Crystal	Space group	Method	Spin Hall conductivity in HSE06 [ħ/e S/cm]	Spin Hall conductivity in HSE06 with the spin along its own flow [ħ/e S/cm]
rhombohedral Bi8Cu3LiTe2	No. 160	HSE06, intrinsic part, bands filled at 300 K	296	528
PtBi6Te2	P-3m1	HSE06, intrinsic part, bands filled at 300 K	541	151